compound, symmetry, case, theory, remark, enthalpy relative to the P3221 phase [meV/atom]
Se, C2/m, at 1 GPa, PET-OMAD-S (machine-learned potential), doubtful: it includes the strain energy of another functional's geometry, 80.02
sulfur, #221, at 4.5 GPa, PET-OMat-S (machine-learned potential), -, 353.4